Within r²SCAN shifted to the HSE06 gap, Ba4La2Cu2O9 [P-4n2] is found to have a direct optical absorption onset E_onset at 1 μm⁻¹ of 3.55 eV, a computed E_onset − Eg of 0.00 eV, a direct optical absorption onset E_onset at 10 μm⁻¹ of 3.57 eV, an α at 589 nm (direct transitions only) of 0.00 per μm and a maximum theoretical PV efficiency for a 0.5-micrometer-thick absorber (direct absorption only) of 1.1 %.
CsV2WO8 [P-3m1] was studied in r²SCAN+U, where its unscreened Drude plasma frequency ħω_p equals 1.49 eV, its lowest principal unscreened plasma frequency equals 0.14 eV, its ħω of the lowest plasmon equals 1.03 eV, its extent of the optically clear region above the plasmon energy equals 0.00 eV, its percentage of solar radiation absorbed by an opaque slab equals 83 % and its visible light transmission (VLT) through a 10 nm film equals 96 %.
Within r²SCAN, Hf2ZrTiN [P4/mmm] is found to have an optical reflectivity R at 450 nm of 44 %, an optical reflectivity R at 550 nm of 47 %, an optical reflectivity R at 633 nm of 51 % and an optical reflectivity R at 650 nm of 53 %.
Ti5GaSn3 [P6_3/mcm] was studied in r²SCAN, where its occupation n_5s per Sn atom equals 1.4, its mean energy of the filled tin 5s states measured from the Fermi level equals -7.87 eV, its occupation n_5p per Sn atom equals 3.1 and its mean energy of the filled tin 5p states measured from the Fermi level equals -2.87 eV.
Within r²SCAN+rVV10, Fe2TaS3 [P2_1/m] is found to have a mean atomic volume of 18.1 Å³/atom.
Within r²SCAN+rVV10, C13H21BrN2O [P-1] is found to have an occupation n_2p per N atom of 3.2, a normalized first moment of the occupied N 2p projected density of states about the VBM of -6.25 eV, an occupation n_4p per Br atom of 5.7 and a normalized first moment of the occupied Br 4p projected density of states about the VBM of -0.18 eV.
Sr2PtZn3Al4 [P-4m2] was studied in r²SCAN, where its occupation n_5d per Pt atom equals 9.2, its mean energy of the filled platinum 5d states measured from the Fermi level equals -3.59 eV, its occupation n_3d per Zn atom equals 9.9, its mean energy of the filled zinc 3d states measured from the Fermi level equals -7.56 eV, its occupation n_3p per Al atom equals 2.8 and its mean energy of the filled aluminum 3p states measured from the Fermi level equals -2.62 eV.
Cu2CoF8 [P-1] was studied in r²SCAN+U+rVV10, where its elastic tensor component C24 equals 22.3 GPa, its elastic tensor component C25 equals 5.3 GPa, its elastic tensor component C26 equals 12.7 GPa, its elastic tensor component C34 equals 24.5 GPa, its elastic tensor component C35 equals 3.4 GPa and its elastic tensor component C36 equals 13.8 GPa.
HgMn3Cl8 [R-3m] was studied in r²SCAN+U+rVV10 shifted to the HSE06 gap, where its direct optical absorption onset E_onset at 1 μm⁻¹ equals 4.29 eV, its computed E_onset − Eg equals 1.03 eV, its direct optical absorption onset E_onset at 10 μm⁻¹ equals 5.27 eV, its α at 589 nm (direct transitions only) equals 0.00 per μm and its maximum theoretical PV efficiency for a 0.5-micrometer-thick absorber (direct absorption only) equals 0.1 %.
Within r²SCAN, WO2(TeO3) [Cc] is found to have a shortest W–O distance of 1.75 angstrom and a shortest Te–O distance of 1.88 angstrom.
Within r²SCAN, TaNbRhCu [Pmmm] is found to have a Bader volume averaged over Ta sites of 14.7 Å³, a Bader volume averaged over Nb sites of 14.2 Å³, a Bader volume averaged over Rh sites of 18.3 Å³ and a Bader volume averaged over Cu sites of 13.4 Å³.
Within r²SCAN, Ti4Sn2CO [P-3m1] is found to have a bulk elastic modulus of 140 GPa.